DFT results

formula, case, functional, "shortest Sc–Se separation, defect charge 0 [Å]", displacement of Sc from the lattice site in charge state 0 [Å]
paraguanajuatite (bismuth(III) selenide), Sc on the Bi site, DD-RSH-CAM, 2.72, 0.22